HfS2Se6Zr3 in Pm, monoclinic, neutral vacancy on the Se sublattice (V_Se) (site 1 of 6), 24-atom cell
functional: PBE+D3(BJ)
remark: doubtful: the moment doesn't fit the electron count, so bands are partly filled on this k-mesh
cell spin magnetic moment: 1.621 Bohr magnetons
maximum atom-resolved spin moment: 0.265 Bohr magnetons

GaHg in P213, cubic
functional: GGA-PBEsol
remark: doubtful: it includes the strain energy of another functional's geometry
formation enthalpy: 0.08 eV atom⁻¹

Br5ClCs2Sn in I4mm, tetragonal
functional: DFT-LDA
formation enthalpy: -1.64 eV atom⁻¹

BiBr12Cs4Nb in R-3m, rhombohedral
functional: r²SCAN
formation enthalpy: -1.62 eV atom⁻¹